{"compound": "Ni2Zr2Ge3", "space_group": "Cmcm", "system": "(110) surface, 7.6 Å film", "method": "r2SCAN", "surface energy γ [J/m²]": 1.87}
{"compound": "Ca2PtAu", "space_group": "Amm2", "system": "(010) surface, 5.8 Å film", "method": "CHGNet 0.3.0 (machine-learned potential)", "surface energy γ [J/m²]": 0.64}